Simulation summary

PBEsol run on β-diplatinum silicide, +1.2% biaxial strain in the (0001) plane finished: N(E) within ~0.2 eV of E_F = 0.193 states/eV per atom, strain energy = 1.877 meV atom⁻¹, average in-plane stress (tensile positive) = 2.101 GPa
r2SCAN run on LiPtGa2 in Fm-3m finished: N(E) within ~0.2 eV of E_F = 0.220 states/eV per atom, Fermi-surface average of v_F = 11.11 10⁵ m/s